Computed values

* Ba4Au2AsP (P2/m), S substituting for P, 1 in 4: GGA-PBEsol substitution energy E_sub -2.1 eV
* tetragonal Ni2ZrSi2 (No. 139), As at the Ni position (As_Ni), 1 in every 10 substituted: N12 (remark: doubtful: it includes the strain energy of another functional's geometry) substitution energy E_sub 2.5 eV
* tetragonal In2ZnPt9 (No. 123), Ga at the In position (Ga_In), 1 in every 4 substituted: r²SCAN substitution energy E_sub 0.0 eV
* monoclinic Ni2Pt2TiHf2As4 (No. 6), Co at the Ni position (Co_Ni) (9-fold site), 1 in every 6 substituted: HSE06 substitution energy E_sub 0.8 eV
* cubic FeTa (No. 221), vanadium at the Ta position, 1 in every 16 substituted: TM (remark: doubtful: it includes the strain energy of another functional's geometry) substitution energy E_sub 0.4 eV
* orthorhombic La3B2N4 (No. 71), F at the N position (F_N), 1 in every 16 substituted: SevenNet-0 (machine-learned potential) substitution energy E_sub -2.2 eV
* tetragonal ZrScN2 (No. 123), Mo at the Sc position (Mo_Sc), 1 in every 8 substituted: r²SCAN substitution energy E_sub 3.8 eV
* tetragonal TiBaO3 (No. 99), Sr at the Ba position (Sr_Ba), 1 in every 8 substituted: PET-OMAD-S (machine-learned potential) substitution energy E_sub -0.2 eV